anatase cell of 8 TiO2 units with 2 In and 1 W occupying Ti positions, lowest arrangement found, stress-free, space group P1, the ideal anatase cell's axes a ≤ b, single domain at 0 K and fixed strain
functional: DFT (LDA)
remark: the same calculation in r2SCAN+rVV10 missed its lab check; the cell is polar, so this may be a frozen ferroelectric's response
mean static relative permittivity: 43.2
εa(0): 50.5
εb(0): 60.2
c-axis static dielectric constant: 18.9